{"formula": "neutral C atom interacting with a neutral Rb atom in vacuum", "case": "interaction energy as a fraction of the bare internuclear repulsion, lowest state identified", "xc": "scalar-relativistic r2SCAN", "remark": "not checked against measurements", "screening function (1.5 Å apart)": 0.00216, "screening function (1.6 Å apart)": 0.00146, "screening function (1.8 Å apart)": 0.000558, "screening function (2 Å apart)": -0.000473, "screening function (2.2 Å apart)": -0.00122}